Computed values

Formula & System & Functional & Remark & Result \\
\hline
cleavage of the Si-O bond of Si(OH)2-O by HF with HCl in aqueous solution, ring Si(OH)2O(SiH2O) (cluster model of strained SiO2) & 3 further explicit waters, etchant at 1 mol/L, its parts already together, associative path & ωB97M-V/SMD//B3LYP-D4 & this method missed its lab check; a structure keeps a stray imaginary mode & ΔG(separated reactants → intermediate adduct) at 25 °C -20.2 kJ mol⁻¹ \\
Sn–N bond cleavage in Sn(OH)3-NHSn(OH)3 (a cluster model of an oxidized tin nitride surface) by HF in aqueous solution & 3 further explicit waters, etchant at 1 mol/L, a path on which the metal first binds the new group & ωB97M-V/C-PCM//B3LYP-D4 & this method missed its lab check; includes the metal's uptake of water; the metal may hold too few waters; forms with a further bridge, which can be much lower, were left out & Gibbs free energy change from the separated reactants to the bond-intact intermediate bearing a new non-water ligand on the metal center at 25 °C -140.2 kJ mol⁻¹; Gibbs free energy of TS2 (Sn–N bond cleavage with H transfer) relative to the separated reactants at 25 °C -70.9 kJ mol⁻¹; free energy of the product complex with respect to the isolated reactants at 25 °C -149.1 kJ mol⁻¹ \\
H3PO4 attack on cyclic Si(OH)2O(SiH2O) (a molecular model of strained SiO2) in aqueous solution with cleavage of the Si–O bond at Si(OH)2-O & 3 further explicit waters, etchant at 1 mol/L, associative path & r²SCAN-D4/SMD//B3LYP-D4 & this method missed its lab check & ΔG(separated reactants → intermediate adduct) at 25 °C -13.9 kJ mol⁻¹ \\
BF2-OSi(OH)3 + H3PO4 reaction in water (B–O cleavage, borosilicate glass cluster model) & 3 further explicit waters, etchant at 1 mol/L, associative path & ωB97M-V/SMD//B3LYP-D4 & this method missed its lab check & ΔG(separated reactants → intermediate adduct) at 25 °C -32.9 kJ mol⁻¹ \\
aqueous cleavage of the Sn-O bond of Sn(CH3)(OH)2-OSn(OH)2CH3 (a cluster model of a tin-oxo resist) by HF with H3O⁺ & 3 further explicit waters, etchant at 1 mol/L, its parts already together, a path on which the metal first binds the new group & LC-ωPBE-D3(BJ)/SMD//B3LYP-D4 & this method missed its lab check; includes the metal's uptake of water; the metal may hold too few waters; forms with a further bridge, which can be much lower, were left out & Gibbs free energy change from the separated reactants to the bond-intact intermediate bearing a new non-water ligand on the metal center at 25 °C -91.5 kJ mol⁻¹; Gibbs free energy of TS2 (Sn–O bond cleavage with H transfer) relative to the separated reactants at 25 °C -55.0 kJ mol⁻¹; free energy of the product complex with respect to the isolated reactants at 25 °C -76.8 kJ mol⁻¹ \\
Ga-O cleavage by aqueous acetic acid in a Ga(OH)2(H2O)-OGa(OH)2(H2O) cluster representing Ga2O3 & 3 further explicit waters, etchant at 1 mol/L, a path on which the metal first binds the new group & LC-ωPBE-D3(BJ)/SMD//B3LYP-D4 & this method missed its lab check; includes the metal's uptake of water; the metal may hold too few waters; forms with a further bridge, which can be much lower, were left out & Gibbs free energy change from the separated reactants to the bond-intact intermediate bearing a new non-water ligand on the metal center at 25 °C -20.4 kJ mol⁻¹; free energy of the product complex with respect to the isolated reactants at 25 °C -6.7 kJ mol⁻¹ \\
NH3-mediated Al–N bond scission in the AlN model cluster Al(OH)2(H2O)-NHAl(OH)2(H2O) in water & 3 further explicit waters, etchant at 1 mol/L, a path on which the metal first binds the new group & r²SCAN-D4/SMD//B3LYP-D4 & this method missed its lab check; includes the metal's uptake of water; the metal may hold too few waters; forms with a further bridge, which can be much lower, were left out & Gibbs free energy change from the separated reactants to the bond-intact intermediate bearing a new non-water ligand on the metal center at 25 °C -19.6 kJ mol⁻¹; Gibbs energy at 25 °C of the second transition state, where the aluminum–nitrogen bond breaks, referenced to infinitely separated reactants 31.2 kJ mol⁻¹; free energy of the product complex with respect to the isolated reactants at 25 °C -64.0 kJ mol⁻¹ \\
Si-H cleavage reaction between the F⁻ anion and silicon in aqueous media (cluster model: SiH(SiH3)2-H) & no further explicit waters, etchant at 1 mol/L, associative path & r²SCAN-D4/SMD//B3LYP-D4 & this method missed its lab check; with so few waters the separated reactants lie too high, so the etchant seems too reactive & ΔG(separated reactants → intermediate adduct) at 25 °C -31.9 kJ mol⁻¹; free energy of the product complex with respect to the isolated reactants at 25 °C 59.9 kJ mol⁻¹ \\